First-principles data

## LaNiO2 (space group P4/mmm)
DFT (r2SCAN) results
V/N: 13.1 Å³/atom

## ZrTeO4 (space group P21/c, No. 14)
DFT (r2SCAN) results
V/N: 13.5 Å³/atom